DFT results

Q: What does ωB97M-V/SMD//B3LYP-D4 give for the Si-O bond-breaking step in wet etching of SiO2 (modeled by the Si(OH)F2-OSiH3 cluster) by liquid water (associative pathway in pure water, 6 extra explicit H2O) (remark: this method missed its lab check; the change with temperature is unreliable)?
A: The Gibbs energy barrier at 80 °C (largest rise from the reactants or any minimum reached first) is 43.2 kJ/mol, the log10 of the Eyring rate per bond in s⁻¹ (80 °C, in pure water) is 6.5, the Gibbs energy barrier at 160 °C (largest rise from the reactants or any minimum reached first) is 58.0 kJ/mol and the log10 of the Eyring rate per bond in s⁻¹ (160 °C, in pure water) is 6.0.

Task: estimate the ωB97M-V/SMD//B3LYP-D4 result for the aqueous reaction in which H2SO5 oxidizes the silicon–silicon bond of Si(OH)F-Si on an edge of the hydrogen-capped ten-silicon cage representing the silicon (100) face (3 extra waters included explicitly, relative to the preassociated etchant at 1 M, multistep oxidation path) (remark: this method missed its lab check; the change with temperature is unreliable; a lower path may exist).
Answer: Gibbs energy barrier at 80 °C (largest rise from the reactants or any minimum reached first) 82.3 kJ/mol, log10 of the Eyring rate per bond in s⁻¹ (80 °C, 1 mol/L of preassociated etchant) 0.7, Gibbs energy barrier at 130 °C (largest rise from the reactants or any minimum reached first) 93.2 kJ/mol and log10 of the Eyring rate per bond in s⁻¹ (130 °C, 1 mol/L of preassociated etchant) 0.8

Task: estimate the ωB97M-V/SMD//B3LYP-D4 result for the aqueous cleavage of the Si-O bond of Si(OH)F2-OSiH3 (a cluster model of SiO2) by H3PO4 (6 further explicit waters, etchant at 1 mol/L, associative path) (remark: this method missed its lab check; the change with temperature is unreliable).
Answer: Gibbs energy barrier at 80 °C (largest rise from the reactants or any minimum reached first) 68.8 kJ/mol, log10 of the Eyring rate per bond in s⁻¹ (80 °C, 1 mol/L of etchant) 2.7, Gibbs energy barrier at 160 °C (largest rise from the reactants or any minimum reached first) 85.4 kJ/mol and log10 of the Eyring rate per bond in s⁻¹ (160 °C, 1 mol/L of etchant) 2.7

Q: What does ωB97M-V/SMD//B3LYP-D4 give for the aqueous cleavage of the Si-Ge bond of SiH(GeH3)(OH)-GeH3 (a cluster model of SiGe) by acid hydrolysis with H3O⁺ (3 further explicit waters, etchant at 1 mol/L, direct path with no adduct) (remark: this method missed its lab check; the change with temperature is unreliable; probably too high, as the hydronium must stay beside the bond; ωB97M-V's barriers for Ge and SiGe are far above those from measured etch rates)?
A: The Gibbs energy barrier at 80 °C (largest rise from the reactants or any minimum reached first) is 146.0 kJ/mol, the log10 of the Eyring rate per bond in s⁻¹ (80 °C, 1 mol/L of etchant) is -8.7, the Gibbs energy barrier at 160 °C (largest rise from the reactants or any minimum reached first) is 163.5 kJ/mol and the log10 of the Eyring rate per bond in s⁻¹ (160 °C, 1 mol/L of etchant) is -6.8.

Q: What does ωB97M-V/SMD//B3LYP-D4 give for the aqueous cleavage of the Si-N bond of Si(NH2)2F-N(SiH3)2 (a cluster model of silicon nitride) by water (helped by H3PO4) (3 further explicit waters, etchant at 1 mol/L, associative path) (remark: this method missed its lab check; the change with temperature is unreliable; probably overstates the barrier, as another protonated group would leave first; counts from a minimum that may not be reached; ωB97M-V's Si-N barriers are far below those from measured etch rates)?
A: The Gibbs energy barrier at 80 °C (largest rise from the reactants or any minimum reached first, even off the path) is 38.8 kJ/mol and the Gibbs energy barrier at 160 °C (largest rise from the reactants or any minimum reached first, even off the path) is 53.2 kJ/mol.

Q: What does ωB97M-V/SMD//B3LYP-D4 give for the aqueous cleavage of the Sn-O bond of Sn(OH)2F-OSn(OH)3 (a cluster model of SnO2) by acid hydrolysis with H3O⁺ (3 further explicit waters, etchant at 1 mol/L, hydrolysis) (remark: this method missed its lab check; the change with temperature is unreliable; the metal has fewer neighbors than in many solids, so may react far more easily than its film; the metal may hold too few waters; ωB97M-V's barriers on metals are below measured ones; forms with a further bridge, which can be much lower, were left out)?
A: The Gibbs energy barrier at 80 °C (largest rise from the reactants or any minimum reached first) is 51.5 kJ/mol, the log10 of the Eyring rate per bond in s⁻¹ (80 °C, 1 mol/L of etchant) is 5.2, the Gibbs energy barrier at 160 °C (largest rise from the reactants or any minimum reached first) is 53.1 kJ/mol and the log10 of the Eyring rate per bond in s⁻¹ (160 °C, 1 mol/L of etchant) is 6.6.

Task: estimate the ωB97M-V/SMD//B3LYP-D4 result for the aqueous cleavage of the Si-N bond of Si(CH3)2(NH2)-NHSiH3 (a cluster model of SiCN) by water (3 further explicit waters, in pure water, associative path) (remark: this method missed its lab check; the change with temperature is unreliable; rough, as its top isn't a saddle; ωB97M-V's Si-N barriers are far below those from measured etch rates).
Answer: Gibbs energy barrier at 80 °C (largest rise from the reactants or any minimum reached first) 93.5 kJ/mol, log10 of the Eyring rate per bond in s⁻¹ (80 °C, in pure water) -1.0, Gibbs energy barrier at 160 °C (largest rise from the reactants or any minimum reached first) 108.3 kJ/mol and log10 of the Eyring rate per bond in s⁻¹ (160 °C, in pure water) -0.1

Q: What does ωB97M-V/SMD//B3LYP-D4 give for the aqueous cleavage of the Si-O bond of Si(CH3)2-O in the ring Si(CH3)2O(SiH2O) (a cluster model of a low-k organosilicate) by F⁻ (1 M etchant, 3 more waters treated explicitly, associative channel) (remark: this method missed its lab check; the change with temperature is unreliable)?
A: The Gibbs energy barrier at 80 °C (largest rise from the reactants or any minimum reached first) is 44.8 kJ/mol and the log10 of the Eyring rate per bond in s⁻¹ (80 °C, 1 mol/L of etchant) is 6.2.

Q: What does ωB97M-V/SMD//B3LYP-D4 give for the breaking of the Ti-O bond in a cluster model of TiO2, Ti(OH)3-OTi(OH)3, on reaction with OH⁻ in the aqueous phase (no further explicit waters, etchant at 1 mol/L, hydrolysis) (remark: this method missed its lab check; the change with temperature is unreliable; the metal has fewer neighbors than in many solids, so may react far more easily than its film; the metal may hold too few waters; with so few waters the barrier may be far off; ωB97M-V's barriers on metals are below measured ones; forms with a further bridge, which can be much lower, were left out)?
A: The Gibbs energy barrier at 80 °C (largest rise from the reactants or any minimum reached first) is 31.4 kJ/mol and the log10 of the Eyring rate per bond in s⁻¹ (80 °C, 1 mol/L of etchant) is 8.2.

Q: What does ωB97M-V/SMD//B3LYP-D4 give for the aqueous cleavage of the Sn-O bond of Sn(OH)F2-OSn(OH)3 (a cluster model of SnO2) by HF (3 further explicit waters, etchant at 1 mol/L, a path on which the metal first binds the new group) (remark: this method missed its lab check; the change with temperature is unreliable; the metal has fewer neighbors than in many solids, so may react far more easily than its film; the metal may hold too few waters; ωB97M-V's barriers on metals are below measured ones; forms with a further bridge, which can be much lower, were left out)?
A: The Gibbs energy barrier at 80 °C (largest rise from the reactants or any minimum reached first) is 63.7 kJ/mol and the log10 of the Eyring rate per bond in s⁻¹ (80 °C, 1 mol/L of etchant) is 3.4.

Task: estimate the ωB97M-V/SMD//B3LYP-D4 result for Ga-N bond breaking by F⁻(aq) in GaN modeled as a Ga(NH2)2(NH3)-NHGa(NH2)2(NH3) cluster (explicit solvation by 3 further H2O, 1 mol dm⁻³ etchant, mechanism in which the metal first coordinates the new ligand) (remark: this method missed its lab check; the change with temperature is unreliable; the metal has fewer neighbors than in many solids, so may react far more easily than its film; the metal may hold too few waters; ωB97M-V's barriers on metals are below measured ones; forms with a further bridge, which can be much lower, were left out).
Answer: Gibbs energy barrier at 80 °C (largest rise from the reactants or any minimum reached first) 51.1 kJ/mol and log10 of the Eyring rate per bond in s⁻¹ (80 °C, 1 mol/L of etchant) 5.3

Q: What does ωB97M-V/SMD//B3LYP-D4 give for the Si–N bond-breaking reaction of Si(NH2)2(OH)-NH2 (a cluster representing silicon nitride) with HF and H3PO4 in water (3 additional explicit water molecules, 1 M preassociated etchant, associative pathway) (remark: this method missed its lab check; the change with temperature is unreliable; ωB97M-V's Si-N barriers are far below those from measured etch rates)?
A: The Gibbs energy barrier at 80 °C (largest rise from the reactants or any minimum reached first, even off the path) is 42.7 kJ/mol, the log10 of the Eyring rate per bond in s⁻¹ (80 °C, 1 mol/L of preassociated etchant) is 6.5, the Gibbs energy barrier at 160 °C (largest rise from the reactants or any minimum reached first, even off the path) is 42.7 kJ/mol and the log10 of the Eyring rate per bond in s⁻¹ (160 °C, 1 mol/L of preassociated etchant) is 7.8.

Q: What does ωB97M-V/SMD//B3LYP-D4 give for the aqueous cleavage of the Ge-O bond of GeH2(GeH3)-OH (a cluster model of germanium) by acid hydrolysis with H3O⁺ (1 M etchant, 3 more waters treated explicitly, associative channel) (remark: this method missed its lab check; the change with temperature is unreliable; rough, as its top isn't a saddle)?
A: The Gibbs energy barrier at 80 °C (largest rise from the reactants or any minimum reached first) is 37.6 kJ/mol, the log10 of the Eyring rate per bond in s⁻¹ (80 °C, 1 mol/L of etchant) is 7.3, the Gibbs energy barrier at 160 °C (largest rise from the reactants or any minimum reached first) is 51.1 kJ/mol and the log10 of the Eyring rate per bond in s⁻¹ (160 °C, 1 mol/L of etchant) is 6.8.

Task: estimate the ωB97M-V/SMD//B3LYP-D4 result for aqueous-phase scission of the Si-N linkage of the cluster Si(OH)3-N(SiH3)2 (model for Si3N4) by AcOH (1 M etchant, 3 more waters treated explicitly, associative channel) (remark: this method missed its lab check; the change with temperature is unreliable; ωB97M-V's Si-N barriers are far below those from measured etch rates).
Answer: Gibbs energy barrier at 80 °C (largest rise from the reactants or any minimum reached first) 91.7 kJ/mol and log10 of the Eyring rate per bond in s⁻¹ (80 °C, 1 mol/L of etchant) -0.7

Q: What does ωB97M-V/SMD//B3LYP-D4 give for Ge-O bond breaking by F⁻(aq) in GeO2 modeled as a Ge(OH)3-OGe(OH)3 cluster (1 extra explicit H2O, 1 M etchant, associative mechanism) (remark: this method missed its lab check; the change with temperature is unreliable; with so few waters the barrier may be far off)?
A: The Gibbs energy barrier at 80 °C (largest rise from the reactants or any minimum reached first) is 61.7 kJ/mol and the log10 of the Eyring rate per bond in s⁻¹ (80 °C, 1 mol/L of etchant) is 3.7.

Q: What does ωB97M-V/SMD//B3LYP-D4 give for the aqueous cleavage of the In-N bond of InF2(H2O)-NHIn(OH)2(H2O) (a cluster model of InN) by H2O2 (keeping its O-O bond) (explicit solvation by 3 further H2O, 1 mol dm⁻³ etchant, mechanism in which the metal first coordinates the new ligand) (remark: this method missed its lab check; the change with temperature is unreliable; the metal has fewer neighbors than in many solids, so may react far more easily than its film; the metal may hold too few waters; ωB97M-V's barriers on metals are below measured ones; forms with a further bridge, which can be much lower, were left out)?
A: The Gibbs energy barrier at 80 °C (largest rise from the reactants or any minimum reached first) is 71.4 kJ/mol and the log10 of the Eyring rate per bond in s⁻¹ (80 °C, 1 mol/L of etchant) is 2.3.

Task: estimate the ωB97M-V/SMD//B3LYP-D4 result for the water-induced splitting of the Si–N linkage of SiF3-NHSiH3 (a molecular model of silicon nitride) in aqueous media (associative pathway in pure water, 2 extra explicit H2O) (remark: this method missed its lab check; the change with temperature is unreliable; ωB97M-V's Si-N barriers are far below those from measured etch rates).
Answer: Gibbs energy barrier at 80 °C (largest rise from the reactants or any minimum reached first) 50.2 kJ/mol, log10 of the Eyring rate per bond in s⁻¹ (80 °C, in pure water) 5.4, Gibbs energy barrier at 160 °C (largest rise from the reactants or any minimum reached first) 63.6 kJ/mol and log10 of the Eyring rate per bond in s⁻¹ (160 °C, in pure water) 5.3

Task: estimate the ωB97M-V/SMD//B3LYP-D4 result for HF2⁻-mediated Si–Ge bond breaking with NH4⁺ participation in the SiGe model compound Si(OH)3-GeH3 in water (3 additional explicit water molecules, 1 M preassociated etchant, associative pathway) (remark: this method missed its lab check; the change with temperature is unreliable; ωB97M-V's barriers for Ge and SiGe are far above those from measured etch rates).
Answer: Gibbs energy barrier at 80 °C (largest rise from the reactants or any minimum reached first) 52.5 kJ/mol and log10 of the Eyring rate per bond in s⁻¹ (80 °C, 1 mol/L of preassociated etchant) 5.1

Q: What does ωB97M-V/SMD//B3LYP-D4 give for the aqueous oxidation of the Si-Si bond of Si(OH)3-SiH2PH2 (a cluster model of phosphorus-doped silicon) by peracetic acid (3 further explicit waters, etchant at 1 mol/L, multistep oxidation) (remark: this method missed its lab check; the change with temperature is unreliable)?
A: The Gibbs energy barrier at 80 °C (largest rise from the reactants or any minimum reached first) is 87.1 kJ/mol and the log10 of the Eyring rate per bond in s⁻¹ (80 °C, 1 mol/L of etchant) is 0.0.

Q: What does ωB97M-V/SMD//B3LYP-D4 give for the breaking of the Ti-O bond in a cluster model of TiO2, Ti(OH)3-OTi(OH)3, on reaction with H2PO4⁻ in the aqueous phase (explicit solvation by 3 further H2O, 1 mol dm⁻³ etchant, mechanism in which the metal first coordinates the new ligand) (remark: this method missed its lab check; the change with temperature is unreliable; the metal has fewer neighbors than in many solids, so may react far more easily than its film; the metal may hold too few waters; ωB97M-V's barriers on metals are below measured ones; forms with a further bridge, which can be much lower, were left out)?
A: The Gibbs energy barrier at 80 °C (largest rise from the reactants or any minimum reached first, even off the path) is 51.4 kJ/mol, the log10 of the Eyring rate per bond in s⁻¹ (80 °C, 1 mol/L of etchant) is 5.3, the Gibbs energy barrier at 160 °C (largest rise from the reactants or any minimum reached first, even off the path) is 52.2 kJ/mol and the log10 of the Eyring rate per bond in s⁻¹ (160 °C, 1 mol/L of etchant) is 6.7.

Task: estimate the ωB97M-V/SMD//B3LYP-D4 result for HF2⁻-mediated Si–Ge bond breaking with NH4⁺ participation in the SiGe model compound SiH2(OH)-GeH3 in water (3 additional explicit water molecules, 1 M preassociated etchant, associative pathway) (remark: this method missed its lab check; the change with temperature is unreliable; ωB97M-V's barriers for Ge and SiGe are far above those from measured etch rates).
Answer: Gibbs energy barrier at 80 °C (largest rise from the reactants or any minimum reached first) 67.4 kJ/mol and log10 of the Eyring rate per bond in s⁻¹ (80 °C, 1 mol/L of preassociated etchant) 2.9

Task: estimate the ωB97M-V/SMD//B3LYP-D4 result for Si–Cl cleavage through HF-assisted water attack on SiCl2(OH)-Cl in aqueous solution (1 M etchant, 3 more waters treated explicitly, associative channel) (remark: this method missed its lab check; the change with temperature is unreliable; another of the molecules may react from a side branch more easily).
Answer: Gibbs energy barrier at 80 °C (largest rise from the reactants or any minimum reached first) 58.9 kJ/mol

Task: estimate the ωB97M-V/SMD//B3LYP-D4 result for the breaking by HF2⁻ in the presence of NH4⁺, in water, of the Si-Si bond of an edge SiHF-Si on a ten-atom silicon cage capped with H (a (100)-face cluster model of silicon) (3 additional explicit water molecules, 1 M preassociated etchant, associative pathway) (remark: this method missed its lab check; the change with temperature is unreliable).
Answer: Gibbs energy barrier at 80 °C (largest rise from the reactants or any minimum reached first) 69.2 kJ/mol and log10 of the Eyring rate per bond in s⁻¹ (80 °C, 1 mol/L of preassociated etchant) 2.6

Q: What does ωB97M-V/SMD//B3LYP-D4 give for acid hydrolysis of the Ge-Ge bond of Ge(GeH3)3-GeH3 with H3O⁺ in aqueous solution (germanium cluster model) (1 M etchant, +3 explicit H2O, direct reaction, no adduct formed) (remark: this method missed its lab check; the change with temperature is unreliable; ωB97M-V's barriers for Ge and SiGe are far above those from measured etch rates)?
A: The Gibbs energy barrier at 80 °C (largest rise from the reactants or any minimum reached first) is 203.5 kJ/mol, the log10 of the Eyring rate per bond in s⁻¹ (80 °C, 1 mol/L of etchant) is -17.2, the Gibbs energy barrier at 160 °C (largest rise from the reactants or any minimum reached first) is 217.6 kJ/mol and the log10 of the Eyring rate per bond in s⁻¹ (160 °C, 1 mol/L of etchant) is -13.3.